crystal  space group  case  theory  remark  result
TaNbC₂  P4/mmm, tetragonal  (110) slab, 6.7 Å film  PBE+SOC  -  calculated band gap 0.00 eV
wolframite-type scandium tantalate  P2/c, monoclinic  (001) slab, 10.3 Å film  RPBE  -  ionization potential 6.41 eV
Mo₂SSe₃  Cm, monoclinic  ultrathin sheet, 3 layers  optB88-vdW  -  hole mass (harmonic mean over directions) 1.070 m_e
Ga8Se5S3  -  neutral S vacancy (site 1 of 3) in a sheet, 32-atom cell, from the pure elements  PBEsol+D3(BJ)  doubtful: it includes the strain energy of another functional's geometry  formation energy 3.15 eV
SrGa2Al2  Imm2  neutral Ga vacancy (5-fold site), 25-atom cell, from the pure elements  PBE+D3(BJ)  doubtful: it includes the strain energy of another functional's geometry  formation energy 1.32 eV
In₃AlGa₂N₆  P31m, trigonal  (101̄0) slab, 5.1 Å film  HSE06@PBE  -  calculated smallest direct gap 1.571 eV
PbSnSeTe  R3m, rhombohedral  (112̄0) slab, 6.7 Å film  LAK  -  ionization potential 4.48 eV
GeBi₂Te₄  R3̄m, rhombohedral  ultrathin sheet, 1 layer  LDA  -  ionization potential 5.42 eV
In₂Ga₅As₇  P1, triclinic  -  PBE  -  calculated gap between filled and empty levels 0.000 eV
BaSn  Cmcm, orthorhombic  (001) slab, 14.2 Å film  AM05  -  work function 2.88 eV
Pb₅Se₃Te₂  C2/m, monoclinic  neutral interstitial Cu, 30-atom cell  PBEsol  -  calculated widest gap near the Fermi level 0.371 eV; calculated gap between filled and empty levels 0.000 eV
AlInSc₃N₅  Imm2, orthorhombic  -  PET-OMat-S+D3(BJ) (machine-learned potential)  -  formation energy -1.45 eV per atom
K₂Pb₂Si₂O₇  P3̄, trigonal  -  PBE+D3  -  mean electron effective mass 0.57 electron masses
Hg₆SSe₂Te₃  P3m1, trigonal  neutral vacancy on the Hg sublattice (site 6 of 6), 36-atom cell, from the pure elements  r²SCAN  -  formation energy 1.66 eV
lithium hexafluoroplatinate(IV)  P4₂/mnm, tetragonal  (001) slab, 13.7 Å film  LDA  -  ionization potential 6.88 eV
C54 titanium disilicide  -  (100) slab, 4.8 Å film  r²SCAN  -  density of states within about 0.2 eV of the Fermi level 0.560 states/eV per atom